DFT results

Q: What does RPBE//rev-vdW-DF2 give for the surface step H2* + O* → OH* + H* on an Ru(0001) slab carrying 11.8 preadsorbed O atoms per nm² (surface cell area 1.02 nm²) (remark: not checked against measurements; a stray imaginary mode, so a lower structure may lie near)?
A: The ΔE_rxn (species adsorbed separately) is -0.53 eV.